{"compound": "Cd3AlGa2As3Se3", "space_group": "Cm", "method": "PET-OMat-S (machine-learned potential)", "incompressibility [GPa]": 51}
{"compound": "Mo3S2Se4", "system": "sheet", "method": "r2SCAN", "remark": "doubtful", "CBM depth below vacuum [eV]": 3.93}